DFT results

When aniline adsorbed on bare monoclinic HfO2(-111) (molecularly adsorbed at 0.76 per nm²) is calculated with rev-vdW-DF2//r²SCAN+rVV10, the ΔE_ads (negative means binding) is -1.52 eV. We ran a collision-limit estimate on ωB97M(2)//PBE0-D3(BJ) on the gas-phase reaction BF3(OMe2) → BF3 + Me2O (remark: not checked against measurements) and found that its log₁₀ of the upper-bound high-pressure-limit rate coefficient in s⁻¹ at 200 °C is 11.4 and its log₁₀ of the upper-bound high-pressure-limit rate coefficient in s⁻¹ at 300 °C is 12.5. We ran PBE0-D3(BJ) on gaseous SeCl(OiPr) and found that its dipole moment of the molecule, μ is 2.26 D, its energy of the highest occupied molecular orbital is -6.58 eV, its calculated HOMO–LUMO gap is 4.68 eV, its vibrational zero-point energy is 261.3 kJ mol⁻¹, its molar entropy under standard conditions of pressure, 298 K is 383 J/(mol K) and its harmonic IR peak position of the most intense band is 951 cm⁻¹. When the reaction O-Hf(NEt2)3* + H2S → O-Hf(NEt2)2(SH)* + HNEt2 (co-reactant's ligand exchange; following O-H* + Hf(NEt2)4 → O-Hf(NEt2)3* + HNEt2; the grafted Hf is bonded to one O and one OH of the surface) on hydroxylated α-cristobalite SiO2(101) with 4.9 single silanols per nm² (A = 1.63 nm² per surface cell) is calculated with transition-state theory on ωB97M-V//r²SCAN+rVV10 (remark: r2SCAN+rVV10 missed its lab check on barriers; a higher saddle may lie on the way; a lower path may exist), the log₁₀ of the first-order rate constant for reaction from the adsorbed state, in s⁻¹, at 300 °C is 4.8 and the log₁₀ of the first-order rate constant for reaction from the adsorbed state, in s⁻¹, at 400 °C is 6.0. We ran LDA on tetragonal (P42/nmc) ZrO2 with Y on 6.25% of the cation sites, Ce on 3.12% of the cation sites and compensating vacancies on 1.56% of the O sites (stress-free, one quasi-random Zr29Y2CeO63 cell) (remark: the same calculation in r2SCAN+rVV10 missed its lab check) and found that its ⟨ε^S⟩, static relative permittivity is 35.3, its ε_min^S (static, smallest principal value) is 25.1, its intermediate principal static κ at fixed strain is 36.7 and its largest principal low-frequency dielectric constant, clamped (fixed strain) is 44.0. When N diffusing interstitially in titanium monoaluminide in P4/mmm, No. 123 is calculated with PBEsol on rescaled r²SCAN geometries (remark: not checked against measurements; run without spin, though r2SCAN would give the crystal moments; reaching this path from the most stable site may cost more), the migration energy Em within the (001) plane excluding ZPE is 2.22 eV and the migration energy Em within the (001) plane including r2SCAN ZPE is 2.19 eV. We ran PBE0-D3(BJ)//ωB97X-D3(BJ) on the electron-attachment-induced fragmentation of vapor-phase RuH(CO) into Ru(CO)⁻ and neutral H (remark: not checked against measurements) and found that its Eth (thermochemical, 0 K) is 1.68 eV. When the reaction MoCl5 → MoCl4* + Cl* at a full inhibitor layer of hexafluoroacetylacetone (enol) (bound by Hhfac → C5HO2F6* + ½ H2; 2.6 per nm²) on clean molybdenum (110) surface (A = 1.54 nm² per cell) is calculated with rev-vdW-DF2//r²SCAN+rVV10 (remark: not checked against measurements; from a constrained structure, not a true saddle; the top may be a constrained point on the way into the layer), the ΔETS (vs. separated reactants) is 0.55 eV.